Simulation summary

optB88-vdW//rev-vdW-DF2 predicts that Ru(acac)3 adsorbed on Ru(10-15) precovered with 1.2 acac per nm² (1.69 nm² cell, acac: acetylacetonate) (remark: the same calculation in rev-vdW-DF2 missed its lab check on clean surfaces) has an adsorption energy ΔE_ads (exothermic negative) of -4.56 eV and a change in adsorption energy relative to the clean surface (positive = weaker binding) of 1.07 eV.

RPBE//rev-vdW-DF2 predicts that MoH2Cp2 adsorbed on Si-terminated tetragonal MoSi2(112) precovered with 3.6 N(CH3)2 per nm² (simulation cell of 1.65 nm² in the surface plane) (remark: the same calculation in rev-vdW-DF2 missed its lab check on clean surfaces) has an adsorption energy ΔE_ads (exothermic negative) of 2.19 eV.

r²SCAN+rVV10//rev-vdW-DF2 predicts that RuF5 on RuAl(100) with Al termination and an H precoverage of 14.9 per nm² (simulation cell of 1.07 nm² in the surface plane) (remark: the same calculation in rev-vdW-DF2 missed its lab check on clean surfaces; the layer rearranges into a higher form than its reference, and a lower one may exist) has an adsorption energy ΔE_ads (exothermic negative) of -10.17 eV.

optB88-vdW//rev-vdW-DF2 predicts that SiH2Cl2 adsorbed on Si-terminated MnP-type RhSi(011) (axes b < a < c) precovered with 8.8 Cl per nm² (1.58 nm² cell) (remark: the same calculation in rev-vdW-DF2 missed its lab check on clean surfaces) has an adsorption energy ΔE_ads (exothermic negative) of -0.44 eV.

r²SCAN+rVV10//rev-vdW-DF2 gives CH3NCH2 adsorbed on Si-terminated NbSi2(10-12) precovered with 5.9 N per nm² (1.53 nm² cell) (remark: the same calculation in rev-vdW-DF2 missed its lab check on clean surfaces; the surface itself rearranges; the layer rearranges into a lower form than its reference) an adsorption energy ΔE_ads (exothermic negative) of -2.44 eV and a change in adsorption energy relative to the clean surface (positive = weaker binding) of -0.47 eV.

r²SCAN+rVV10//rev-vdW-DF2 gives Co(iPr-dad)2 adsorbed on Si-terminated CoSi2(111) precovered with 6.1 Co per nm² (1.49 nm² cell, iPr-dad: 1,4-diisopropyl-1,4-diazabutadiene) (remark: the same calculation in rev-vdW-DF2 missed its lab check on clean surfaces; may include the slab's own magnetism) an adsorption energy ΔE_ads (exothermic negative) of -3.25 eV.

r²SCAN+rVV10 predicts that SiHCl3 on C-type (bixbyite) Y2O3(111) after fluorination to 3.1 bridging F per square nanometre (adsorbed without dissociation, 0.52/nm²) (remark: not checked against measurements; at best metastable, as a reacted form is lower in r2SCAN+rVV10) has an adsorbate binding energy Eb (more negative = stronger binding) of -2.00 eV.

ωB97M-V//r²SCAN+rVV10 gives SiF4 precursor or reactant on an unpassivated monoclinic HfO2(001) surface (adsorbed without dissociation, 0.95/nm²) (remark: not checked against measurements; the surface is metastable, as it has a lower form; at best metastable, as a reacted form is lower in r2SCAN+rVV10; a bond of the surface opens) an adsorbate binding energy Eb (more negative = stronger binding) of -2.60 eV.

RPBE-D3//r²SCAN+rVV10 gives HBr/Si(100)-(2×1)-Br (one Br bonded to each dimer atom) (adsorbed without dissociation, 0.85/nm²) (remark: not checked against measurements) an adsorbate binding energy Eb (more negative = stronger binding) of -0.19 eV.

RPBE//rev-vdW-DF2 gives SiH2I2 on the Si-terminated (112) surface of tetragonal WSi2 bearing 6.4 CH species per nm² (simulation cell of 1.24 nm² in the surface plane) (remark: the same calculation in rev-vdW-DF2 missed its lab check on clean surfaces; the surface itself rearranges) an adsorption energy ΔE_ads (exothermic negative) of 0.33 eV and a change in adsorption energy relative to the clean surface (positive = weaker binding) of 0.15 eV.

r²SCAN+rVV10//rev-vdW-DF2 gives SiH2I2 on Ni/Si-terminated NiSi(111) with 1.7 preadsorbed CH2CHCH2 per nm² (simulation cell of 1.16 nm² in the surface plane) (remark: the same calculation in rev-vdW-DF2 missed its lab check on clean surfaces; an adsorbed state may be short-lived; it may split as it lands) an adsorption energy ΔE_ads (exothermic negative) of -0.67 eV.

optB88-vdW//rev-vdW-DF2 gives SiHCl3 adsorbed on the Si-precovered (13.7 nm⁻²), Co/Si-terminated (100) surface of CoSi (simulation cell of 1.17 nm² in the surface plane) (remark: the same calculation in rev-vdW-DF2 missed its lab check on clean surfaces) an adsorption energy ΔE_ads (exothermic negative) of -0.56 eV.